CrNbS4 [P-6m2], -0.5% biaxial strain parallel to (0001)
functional: rev-vdW-DF2
remark: doubtful
mean atomic volume: 18 Å³ per atom